First-principles data

YBa2Cu3O7 in Pmmm, -1.5% biaxial strain in the (010) plane by GGA-PBEsol -> longest Y bond length in the first coordination shell 2.387 Å, perpendicular strain ε⊥ along the (010) normal 1.298 %
Y2Sc5InN8 in Cmmm by r²SCAN -> longest Y bond length in the first coordination shell 2.355 Å
yttrium orthoniobate in Cmmm, external pressure of 2.5 GPa by GGA-PBE -> longest Y bond length in the first coordination shell 2.290 Å, (V − V0)/V0 -1.482 %
YScNb₂O₈ in P1 by GGA-PBE -> longest Y bond length in the first coordination shell 2.373 Å
Ba₂YCu₅S₆ in C2/m, -1.5% biaxial strain parallel to (100) by GGA-PBE -> longest Y bond length in the first coordination shell 2.766 Å, perpendicular strain ε⊥ along the (100) normal 1.383 %
YMn2O4 in C2/c, +2% biaxial strain in the (001) plane by GGA-PBE (remark: not the ground state) -> longest Y bond length in the first coordination shell 2.270 Å, perpendicular strain ε⊥ along the (001) normal -2.404 %
YHfCo11 in Imm2 by GGA-PBEsol -> longest Y bond length in the first coordination shell 3.215 Å
monoclinic LiYO₂ in P2₁/c, -1.2% uniaxial deformation along [010] by GGA-PBEsol -> longest Y bond length in the first coordination shell 2.329 Å, strain averaged over the two transverse directions 0.474 %
LuYIn₄Ga₂ in Pmm2, +2% biaxial strain parallel to (001) by GGA-PBEsol -> longest Y bond length in the first coordination shell 3.193 Å, perpendicular strain ε⊥ along the (001) normal -1.545 %
Tl₂Y₂S₃O in Pm, -2% biaxial strain parallel to (001) by GGA-PBEsol -> longest Y bond length in the first coordination shell 2.210 Å, perpendicular strain ε⊥ along the (001) normal 1.577 %
Y₃GeN₃O₂ in Fmm2, -0.75% biaxial strain parallel to (001) by r²SCAN -> longest Y bond length in the first coordination shell 2.753 Å, perpendicular strain ε⊥ along the (001) normal 0.479 %
YRe₂SiC in Cmcm by GGA-PBE -> longest Y bond length in the first coordination shell 2.724 Å
Y2Sc3N5 in C2/m, -0.75% biaxial strain in the (001) plane by GGA-PBEsol -> longest Y bond length in the first coordination shell 2.396 Å, perpendicular strain ε⊥ along the (001) normal 0.389 %
YInGa₄Al₂N₈ in Pm, -2.4% uniaxial deformation along [100] by GGA-PBEsol -> longest Y bond length in the first coordination shell 2.224 Å, strain averaged over the two transverse directions 0.716 %
yttrium orthochromite in Pnma, -1.5% biaxial strain parallel to (001) by GGA-PBE (remark: not the ground state) -> longest Y bond length in the first coordination shell 2.646 Å, perpendicular strain ε⊥ along the (001) normal 1.392 %
Y2SiGeO7 in Cm, -3% uniaxial strain along [010] by r²SCAN -> longest Y bond length in the first coordination shell 2.333 Å, strain averaged over the two transverse directions 0.928 %
Y₂TaNbO₈ in C222, +2.4% uniaxial deformation along [001] by GGA-PBE -> longest Y bond length in the first coordination shell 2.170 Å, strain averaged over the two transverse directions -0.996 %
YSc2In3N6 in C2/m, +0.8% uniaxial strain along [010] by GGA-PBEsol -> longest Y bond length in the first coordination shell 2.402 Å, strain averaged over the two transverse directions -0.207 %
YGaAlN3 in Imm2, +1.6% biaxial strain in the (001) plane by GGA-PBEsol -> longest Y bond length in the first coordination shell 2.336 Å, perpendicular strain ε⊥ along the (001) normal -0.737 %
YSc4InN6 in C2/m, +2.4% biaxial strain in the (001) plane by r²SCAN -> longest Y bond length in the first coordination shell 2.409 Å, perpendicular strain ε⊥ along the (001) normal -1.102 %
M'-yttrium orthotantalate, -1% biaxial strain parallel to (010) by GGA-PBE -> longest Y bond length in the first coordination shell 2.608 Å, perpendicular strain ε⊥ along the (010) normal 1.067 %
YInGa₂N₄ in Pmmm, external pressure of 5 GPa by GGA-PBEsol -> longest Y bond length in the first coordination shell 2.276 Å, (V − V0)/V0 -2.579 %
YScAlN₃ in Imm2, -1.2% uniaxial deformation along [001] by GGA-PBEsol -> longest Y bond length in the first coordination shell 2.344 Å, strain averaged over the two transverse directions 0.266 %
CaYAl₈ in Cmmm, +1.2% uniaxial deformation along [010] by GGA-PBE -> longest Y bond length in the first coordination shell 3.578 Å, strain averaged over the two transverse directions -0.541 %
Y₆NiI₁₀ in P1̄, +1.5% uniaxial deformation along [001] by GGA-PBEsol -> longest Y bond length in the first coordination shell 2.638 Å, strain averaged over the two transverse directions -0.209 %
YAl3O6 in C2/m, -1.5% biaxial strain in the (001) plane by GGA-PBE -> longest Y bond length in the first coordination shell 2.370 Å, perpendicular strain ε⊥ along the (001) normal 1.032 %
YSc6AlN8 in Pmm2 by GGA-PBE -> longest Y bond length in the first coordination shell 2.363 Å
YGaSc₂Al₂N₆ in C2, external pressure of 6 GPa by GGA-PBE -> longest Y bond length in the first coordination shell 2.334 Å, (V − V0)/V0 -3.303 %
YGaAl₄N₆ in Cm, +1% biaxial strain parallel to (001) by GGA-PBE -> longest Y bond length in the first coordination shell 2.317 Å, perpendicular strain ε⊥ along the (001) normal -0.724 %
BaY2MnO5 in Immm, +0.8% uniaxial strain along [100] by GGA-PBEsol -> longest Y bond length in the first coordination shell 2.426 Å
YSc₂N₃ in C2/m, +0.5% biaxial strain parallel to (001) by GGA-PBE -> longest Y bond length in the first coordination shell 2.388 Å, perpendicular strain ε⊥ along the (001) normal -0.222 %
NaY₂CuS₄ in Cmcm, +1.5% uniaxial deformation along [001] by GGA-PBEsol -> longest Y bond length in the first coordination shell 2.766 Å, strain averaged over the two transverse directions -0.436 %